Computed values

We ran rVV10 on monoclinic BiTeS2 [C2, monoclinic] and found that its avg. NN distance at the Bi site (3 neighbors) is 2.808 Å. We ran PET-MAD-S 1.6 (machine-learned potential) on cubic CaTiF6 [Fm-3m, cubic] and found that its formation energy is -3.93 eV/atom.